ωB97X-D3(BJ) predicts that gaseous Ta(SiCl3)I4 has a magnitude of the dipole moment of 1.39 D.

hybrid DFT (HSE06) gives a regular As–As bond with a single additional O atom, near the Al2O3/As-terminated In0.5Ga0.5As(001) interface (1.2 Å into the In0.5Ga0.5As from its upper (001) interface with Al2O3, arsenic-terminated (interface 1)) (remark: one site in one model) a total spin magnetization in charge state 0 of 0.00 μ_B, a shortest bond distance from the O atom, to a neighbouring Al, charge state 0 of 1.703 Å and an IAO charge of the O atom, charge state 0 of -0.88 e.

LAK on r2SCAN geometries gives an O atom (bonded to 4 In at 2.08 to 2.21 Å) in amorphous In2O3 (defect-free, quenched sample 7) (remark: such values missed their lab check; a learned potential made the glass) a C_Q (e²qQ/h) of ¹⁷O of -2.08 MHz.

DFT (r2SCAN) predicts that amorphous Hf41Si11N48 with one added Sn atom (relaxation started from the biggest holes in the network, averaged over sites) (remark: a learned potential made the glass) has a q_Bader(Sn) at the energy minimum of -0.28 e, an atoms-in-molecules (AIM) volume of Sn at its stable site of 25.4 Å3, a magnetic moment of Sn at its equilibrium site of 0 μ_B and a shortest interatomic distance from Sn after relaxation of 2.36 Å.